Simulation summary

Compound  Symmetry  Case  Theory  Remark  Result
cubic AlNi2Mg  Fm-3m  (110)-oriented surface, 8.3 Å film  HSE06  -  density of states within about 0.2 eV of the Fermi energy 0.355 states/eV per atom
Cu6Zn5Ge  P2/m  (001) surface, 6.4 Å film  LDA  doubtful  density of states within about 0.2 eV of the Fermi energy 0.321 states/eV per atom
tetragonal Pd8W  I4/mmm  -  r²SCAN  -  density of states within about 0.2 eV of the Fermi energy 0.719 states/eV per atom
hexagonal InPdGd  P-62m  (10-10)-oriented surface, 6.6 Å film  PBEsol+SOC  -  density of states within about 0.2 eV of the Fermi energy 1.669 states/eV per atom; highest spin magnetic moment among all atomic sites 6.781 μ_B; magnitude of the largest atomic orbital magnetic moment 0.257 μ_B
Rh3GeBi2  Cmc21  (100) surface, 11.6 Å film  LDA  -  density of states within about 0.2 eV of the Fermi energy 0.701 states/eV per atom
rhombohedral Nb2TaTiC3  R3m  (11-20)-oriented surface, 7.8 Å film  GGA-PBEsol  -  density of states within about 0.2 eV of the Fermi energy 0.628 states/eV per atom
tetragonal InV2  I4/mmm  (100)-oriented surface, 4.7 Å film  r²SCAN  -  density of states within about 0.2 eV of the Fermi energy 0.811 states/eV per atom
trigonal TiTa2SiC4  P3m1  (11-20)-oriented surface, 6.5 Å film  HSE06  -  density of states within about 0.2 eV of the Fermi energy 0.242 states/eV per atom
ScMnGe  I4/mmm  (001) surface, 13.4 Å film  PBEsol+SOC  -  density of states within about 0.2 eV of the Fermi energy 0.790 states/eV per atom; highest spin magnetic moment among all atomic sites 1.778 μ_B; magnitude of the largest atomic orbital magnetic moment 0.016 μ_B
orthorhombic Ag2Au6Ge  Cmmm  (010)-oriented surface, 21.1 Å film  r2SCAN+SOC  -  density of states within about 0.2 eV of the Fermi energy 0.363 states/eV per atom
Ba8La  I4/mmm  (100) surface, 19.0 Å film  HSE06  -  density of states within about 0.2 eV of the Fermi energy 1.515 states/eV per atom
hexagonal SnNiSc  P-62m  (10-10)-oriented surface, 6.2 Å film  HSE06  -  density of states within about 0.2 eV of the Fermi energy 0.536 states/eV per atom